RuSSb (P2$_1$) | r2SCAN meta-GGA (remark: doubtful) | electron effective mass m*: 1.74 mₑ
Cu2InAlTe4 (I-42m) | DFT (PBEsol) (remark: doubtful) | electron effective mass m*: 0.05 mₑ
BaLaS2F (P4/nmm) | r2SCAN meta-GGA | electron effective mass m*: 0.51 mₑ
OSrTeZn (Cmc2$_1$) | DFT (PBEsol) | electron effective mass m*: 0.19 mₑ
Br$_7$CsLu$_2$ (Cmmm) | DFT (PBEsol) | electron effective mass m*: 0.78 mₑ
CaCdI$_4$ (C2/m), isolated sheet, layer count 1 | r²SCAN+D3(BJ) | electron effective mass m*: 0.45 mₑ
AlO$_3$Si (P$\bar{3}$1m) | DFT-LDA | electron effective mass m*: 1.11 mₑ
Br$_4$ClCs$_2$In (I4mm) | r2SCAN meta-GGA | electron effective mass m*: 0.57 mₑ
ZrMoO4 (I41/amd) | DFT-LDA (remark: doubtful: the gap is so narrow that the bands may be inverted) | electron effective mass m*: 0.80 mₑ
Cd$_2$Cl$_8$K$_2$Pd (C2/m) | EV93 (remark: doubtful) | electron effective mass m*: 3.72 mₑ
SrPb2V2O8 (R-3m) | GAM | electron effective mass m*: 1.19 mₑ
OsP$_4$Ru (P2/m) | r2SCAN meta-GGA | electron effective mass m*: 0.77 mₑ
pyrite-type N$_2$Pt | r2SCAN meta-GGA | electron effective mass m*: 0.60 mₑ
CoCl3 (C2/m), sheet, 2 layers | HSE06 hybrid DFT (remark: doubtful) | electron effective mass m*: 5.69 mₑ
Br$_6$CaKNaSr (R3) | mTASK (remark: doubtful) | electron effective mass m*: 2.83 mₑ
As$_2$CaMg$_4$P$_2$Sr (Cmmm) | r2SCAN meta-GGA | electron effective mass m*: 0.30 mₑ
Hg2SnSiAs4 (I-4) | HISS (remark: doubtful: the gap is so narrow that the bands may be inverted) | electron effective mass m*: 0.02 mₑ
O$_2$Sn (P$\bar{3}$m1), isolated sheet, layer count 1 | r²SCAN+D3(BJ) | electron effective mass m*: 0.35 mₑ
W3SeS4Te (Cm) | GFN1-xTB (tight binding) (remark: doubtful: it relaxed to a cell whose proportions differ from the given one's by over 8%) | electron effective mass m*: 0.57 mₑ
Cl$_5$FSnTl$_2$ (I4mm) | DFT (PBEsol) | electron effective mass m*: 0.49 mₑ
Ge$_3$O$_8$Pb (P2) | DFT (PBEsol) | electron effective mass m*: 0.15 mₑ
Cl$_{12}$InK$_2$ScZn$_2$ (C2) | WC (remark: doubtful) | electron effective mass m*: 2.53 mₑ
Br$_3$K$_2$Rb (P$\bar{3}$m1) | DFT (PBEsol) | electron effective mass m*: 0.37 mₑ
As$_3$Ga$_5$PSb (Imm2) | DFT-LDA | electron effective mass m*: 0.03 mₑ